Simulation summary

EuPt4Cu (space group P-6m2, no. 187) / r2SCAN / density: 15.41 g/cm3 / formation energy ΔEcp relative to the most competing phases: 13 meV per atom / crystal binding energy relative to isolated atoms: 5.43 eV per atom / Fermi-level density of states: 1.17 per eV per atom
LiTaN2 (space group Pnma) / r2SCAN / density: 8.91 g/cm3 / formation energy ΔEcp relative to the most competing phases: -92 meV per atom / crystal binding energy relative to isolated atoms: 6.05 eV per atom
Rb2LiAlF6 (space group P-3m1) / r2SCAN / density: 3.63 g/cm3 / formation energy ΔEcp relative to the most competing phases: 24 meV per atom / crystal binding energy relative to isolated atoms: 4.64 eV per atom
Rb2AuF4 (space group I4/mmm, no. 139) / r2SCAN / density: 5.23 g/cm3 / formation energy ΔEcp relative to the most competing phases: 110 meV per atom / crystal binding energy relative to isolated atoms: 3.31 eV per atom / Fermi-level density of states: 0.09 per eV per atom
SrMnO3 (space group Pm-3m, no. 221) / r2SCAN+U / density: 5.78 g/cm3 / formation energy ΔEcp relative to the most competing phases: 40 meV per atom
chalcopyrite CuFeS2 / r2SCAN / density: 4.23 g/cm3 / crystal binding energy relative to isolated atoms: 4.16 eV per atom [measured: density 4.088 g/cm³ (chalcopyrite, at STP)]
KLa2Te2 (space group P4/nmm, no. 129) / r2SCAN / density: 4.44 g/cm3 / formation energy ΔEcp relative to the most competing phases: 65 meV per atom / crystal binding energy relative to isolated atoms: 4.05 eV per atom / Fermi-level density of states: 0.60 per eV per atom
Ba3Fe2TeO9 (space group P63mc) / r2SCAN+U / density: 6.40 g/cm3 / formation energy ΔEcp relative to the most competing phases: -44 meV per atom